Computed values

## non-crystalline Ta3N5, reaction Ta-N + HF → Ta-F + H-N of one molecule with one Ta-N bond, at one 2.16 Å bond picked as typical, with the attacked Ta bonded to 7 N, and the leaving N to 4 Ta at angles of 101°, 102° and 138° to the bond
r2SCAN+rVV10 results
remark: this method missed its lab check on reaction energies; a learned potential made the glass; other bonds change too; the search is unsure in glasses with a metal; the molecule falls apart with no barrier; the search may have missed a lower form
ΔG_rxn (25 °C, each gas at 1 bar): 0.98 eV
ΔG_rxn (400 °C, each gas at 1 bar): 1.57 eV
ΔG_rxn (900 °C, each gas at 1 bar): 2.33 eV

## argutite (germanium dioxide), Hf at the Ge position, charge 0, atom: Ge with 6 O at 1.86 to 1.92 Å, 2.9 Å from the defect
PBEsol ΔSCF on r2SCAN geometries results
remark: such values missed their lab check
Ge 2p core-level shift relative to the perfect crystal: -0.07 eV

## c-boron arsenide, Zr at the B position, charge +1, Zr relaxed off the site, no free-carrier scattering, 1e20 defects/cm³, 300 K, relaxation-time approximation
HSE06 (partly with r2SCAN force constants) + T-matrix and Boltzmann transport results
remark: the same calculation in r2SCAN missed its lab check on dopants that give free carriers; from a small supercell, whose images affect the defect strongly
phonon frequency at 50% thermal conductivity accumulation: 1.6 THz
phonon MFP Λ at κ_cum/κL = 50%: 1300 nm

## gaseous Ir(acac)(CO)2⁺, doublet, cation of: (acetylacetonato)dicarbonyliridium
ωB97X-D3(BJ) results
stockholder (Hirshfeld) charge on Ir: 0.47 e
total Hirshfeld charge of the acac fragment: 0.13 e
Hirshfeld group charge per coordinated carbonyl: 0.20 e
Hirshfeld spin density on Ir: 0.97
Hirshfeld spin population on the acetylacetonato ligand: 0.02
Hirshfeld spin population on each CO ligand: 0.00

## Al3Sc (scandium trialuminide) (Pm-3m), O atoms dispersed at random in the lattice interstices, 5.8 per 100 lattice sites
DFT (PBEsol) results
density: 3.07 g/cm3
volumetric strain with respect to the ideal crystal with an equal number of sites (error bar of at least 0.5 percentage points): 3.5 %

## (114) symmetric tilt grain boundary with tilt axis [1-10] in C11b WSi2
DFT (PBEsol) results
remark: not checked against measurements
work of separation (W_sep): 3.98 J/m²

## the gas-phase oxidative addition Rh(CH2CHCH2)(CO) + NH3 → RhH(CH2CHCH2)(NH2)(CO)
PBE0-D3(BJ)//ωB97X-D3(BJ) results
remark: the same calculation in ωB97M-V missed its lab check on transition metals' reaction enthalpies
molar reaction enthalpy ΔrH at T = 298 K: 8.6 kJ mol⁻¹

## the aqueous cleavage of the Si-Ge bond of Si(GeH3)2(OH)-GeH3 (a cluster model of SiGe) by HF2⁻, 3 further explicit waters, etchant at 1 mol/L, associative path
ωB97M-V/SMD//B3LYP-D4 results
remark: this method missed its lab check
relative electronic energy of the pre-reactive complex (separated reactants set to zero): -44.2 kJ mol⁻¹
electronic energy of TS1 (Si–F bond formation and 2 H transfers) relative to the separated reactants: -9.1 kJ mol⁻¹
ΔE_elec of the first intermediate (adduct) vs. separated reactants: -21.9 kJ mol⁻¹
electronic energy change from the isolated reactants to transition state 2 (Si-Ge bond dissociation): -10.4 kJ mol⁻¹
third-step (H transfer) transition-state electronic energy relative to the reactants at infinite separation: 11.4 kJ mol⁻¹
electronic energy of the third intermediate relative to the separated reactants (with the bond broken and a new group on the center): 11.9 kJ/mol

## amorphous indium gallium oxide with an atomic In:Ga ratio of 1:1, In atom (neighbours O at 2.06, 2.11, 2.14, 2.17 and 2.30 Å; nearest metal Ga at 2.92 Å; 2.34 Å from the defect) at an O vacancy (charge +1; the missing O was bonded to 3 In and 1 Ga; nearest metals Ga at 2.1 Å, In at 2.1 Å, In at 2.3 Å, In at 2.5 Å and Ga at 3.3 Å)
r2SCAN meta-GGA results
remark: a learned potential made the glass; this form is never the stable one in HSE06
s contribution to the local spin moment in the PAW sphere: 0.012 electrons
l = 1 projected spin population in the atom's PAW augmentation sphere: 0.008 electrons
d spin density integrated over the atom's PAW sphere: 0.004 electrons

## amorphous 10:1:1 indium-gallium-zinc oxide, O atom (neighbours In at 2.08 Å (which has 5 O), In at 2.14 Å (6 O), In at 2.25 Å (6 O)), defect-free, quenched sample 4, 1 eV broadening, energy scale calibrated to ZnO's measured peak
r2SCAN with a full core hole results
remark: such values missed their lab check; a learned potential made the glass
X-ray absorption onset E_onset at the O K edge (0.25 Mb criterion): 530.59 eV
O K-edge XAS intensity-weighted average energy (IWAE, 528–548 eV): 538.29 eV
1st peak energy in O K-XANES (of 2 peaks): 532.3 eV
energy of the 2nd of 2 maxima in the oxygen K-edge X-ray absorption spectrum: 538.6 eV

## aqueous-phase [Mn(SO4)(H2O)5], octahedral, sextet, ligand bound by 1 sulfuryl O; ligand, in any protonation state: sulfate
B3LYP-D4/C-PCM with no outer waters results
largest harmonic vibrational wave number ν̃: 3833 cm-1

## wurtzite GaN with 50% Sc on the cation sublattice, (0001) film at +1% biaxial strain, one quasi-random Ga24Sc24N48 cell
r2SCAN+rVV10 results
remark: not checked against measurements
longitudinal acoustic velocity along c (open circuit): 6.57 km/s

## the reaction CH3CHCHC(CH3)O* → CH3CCHC(CH3)O* + H* on Co/Si-terminated CoSi(100)
r2SCAN+rVV10//rev-vdW-DF2 results
remark: the same calculation in rev-vdW-DF2 missed its lab check; the slab's lower magnetic state isn't used
activation energy from the adsorbed reactant: 0.96 eV
transition-state energy relative to the gas-phase reactant: -1.48 eV

## a-InGaZnO4 obtained at a quenching rate of 270 K ps⁻¹, O atom (bonded to 2 In, 1 Ga and 1 Zn; 3.51 Å from the defect) at an O vacancy holding one H (charge +1; as H on metal; the missing O was bonded to 1 In, 1 Ga and 1 Zn; nearest metals Ga at 1.8 Å, Zn at 1.9 Å, In at 2.2 Å, Zn at 3.2 Å and Ga at 3.2 Å)
r2SCAN meta-GGA results
remark: such values missed their lab check; a learned potential made the glass
oxygen-17 quadrupolar coupling C_Q: -1.31 MHz
asymmetry parameter of the nuclear quadrupole interaction: 0.29

## wurtzite ZnO with 25% Ca on the cation sublattice, stress-free, one quasi-random Zn36Ca12O48 cell
r2SCAN+rVV10 results
mean qB(Zn): 1.27 e
mean qB(Ca): 1.54 e
mean qB(O): -1.34 e

## HfCl4 on InP(100) (2×2) with P dimers each bearing a single H, coverage 0.72 per nm², intact
RPBE-D3//r2SCAN+rVV10 results
remark: not checked against measurements
Ead (negative values indicate attraction to the surface): -1.10 eV

## an isolated pair of neutral Lu and Pt atoms, lowest electronic state found, head-on collision, by centre-of-mass energy
scalar-relativistic PBE0 results
remark: not checked against measurements
r_min(E = 300 eV): 0.984 Å
r_min(E = 1000 eV): 0.760 Å
r_min(E = 3000 eV): 0.579 Å

## AlN (aluminum nitride), O interstitial defect, charge -2, C3v symmetry, atom: the defect's O, with 3 Al as neighbours
HSE06 at r2SCAN's lattice results
Einstein wavenumber ν̃_E in the stiffest direction with the remaining atoms held fixed: 674 cm-1

## NO adsorbed on hydroxylated wurtzite ZnO(10-10), with 3.0 terminal OH, 3.0 bridging OH and 3.0 H2O per nm², coverage 0.75 per nm², intact
r2SCAN+rVV10 results
shortest adsorbate-surface N(ads)···Zn(surf) contact (non-bonded): 3.06 Å
largest change in d(N–O) from the free to the adsorbed molecule: 0.001 Å

## parallel bilayer of GaSe-type AlS on H-MoTe2 in AbA BccB stacking, sites lettered from the bottom, anions in capitals, strained to a common lattice
DFT-LDA results
remark: not checked against measurements
valence-band maximum (VBM) vs. vacuum above the slab: -5.121 eV
E_CBM w.r.t. the vacuum above the top surface: -4.432 eV

## the reaction Ti(NH3)Cl4* → TiCl4* + NH3* on N/Ti-terminated TiN(100)
harmonic transition-state theory on r2SCAN+rVV10//rev-vdW-DF2 results
remark: the same calculation in rev-vdW-DF2 missed its lab check on barriers; only an estimate, as no saddle converged
log10 k_fwd (s⁻¹) at 200 °C: 4.4
log10 k_fwd (s⁻¹) at 300 °C: 6.1
log10 k_fwd (s⁻¹) at 400 °C: 7.4

## BaOs2P2 (barium osmium phosphide) (I4/mmm), r2SCAN structure
DFT (PBEsol) results
average Fermi velocity: 4.91 ×10⁵ m/s

## isolated Ni atom on a suspended pristine 1T-ZrS2 monolayer, where it lands
r2SCAN+rVV10 results
atoms-in-molecules (AIM) charge on Ni: 0.28 e
local magnetic moment on the Ni atom from Hirshfeld partitioning: 0.00 μ_B
net spin magnetization: 0 μ_B
shortest nickel–sulfur distance: 2.16 Å
shortest nickel–zirconium distance: 2.79 Å

## amorphous 1:3:2 indium-gallium-zinc oxide, Zn atom (bonded to 5 O and 1 H; to 6 O without the defect; 2.12 Å from the defect) at an O vacancy holding one H (charge +1; as H on metal; the missing O was bonded to 1 Ga and 3 Zn; nearest metals Ga at 1.7 Å, Zn at 2.1 Å, Zn at 2.1 Å, Zn at 2.3 Å and Ga at 3.0 Å)
LAK on r2SCAN geometries results
remark: such values missed their lab check; a learned potential made the glass
nuclear quadrupole coupling constant C_Q of ⁶⁷Zn: 14.5 MHz